DFT results

hexagonal Tm<sub>6</sub>CoBi<sub>2</sub> in P-62m, No. 189 | PBEsol (remark: 4f moments left out) | magnetic moment 0.00 μB per atom
Cr4GeS8 in F-43m | r²SCAN | magnetic moment 0.00 μB per atom